First-principles data

1. SnFBr (C2/m, monoclinic): HSE06 calculated smallest direct gap 3.200 eV
2. Ba₂MgO₂I₂ (I4/mmm, tetragonal): PBEsol volume 25.2 Å³/atom